| Crystal | Case | Theory | Remark | Result |
|---|---|---|---|---|
| an O vacancy near the interface of amorphous HfO2 on amorphous InGaZn4O7 | 1.0 Å into the amorphous HfO2 from interface 1 | HISS | one site in one model; one charge is only metastable; the defect moves or rebonds away from this site; a lower structure may be missing; the same calculation in HSE06 missed its lab check | transition level above valence band of amorphous InGaZn4O7 (+2/+1) 5.98 eV; transition level above valence band of amorphous InGaZn4O7 (+2/0) 4.61 eV |
| an O vacancy with added NH near the interface of amorphous Al2O3 on amorphous InGaZn4O7 | 0.2 Å into the amorphous Al2O3 from interface 1 | TASK | one site in one model; a metastable level in HSE06; the glass itself may hold the carrier; the passivant doesn't stay bonded at the defect; the same calculation in HSE06 missed its lab check | transition level above valence band of amorphous InGaZn4O7 (+1/0) 0.27 eV; transition level above valence band of amorphous InGaZn4O7 (-1/-2) 1.29 eV |